Simulation summary

Task: estimate the r²SCAN result for ZnCu<sub>4</sub>La (P-6m2).
Answer: E<sub>compound</sub> − E<sub>competing</sub> phases 23 meV per atom and DOS at E<sub>F</sub> 0.64 per eV per atom

Task: estimate the r²SCAN result for AgBS<sub>3</sub> (P2<sub>1</sub>/c).
Answer: E<sub>compound</sub> − E<sub>competing</sub> phases 25 meV per atom

Task: estimate the r²SCAN result for Zr2TcH6 (I4/mmm).
Answer: E<sub>compound</sub> − E<sub>competing</sub> phases 27 meV per atom and DOS at E<sub>F</sub> 0.23 per eV per atom

Task: estimate the r2SCAN+U result for CrGeO<sub>4</sub> (I4<sub>1</sub>/a).
Answer: E<sub>compound</sub> − E<sub>competing</sub> phases 25 meV per atom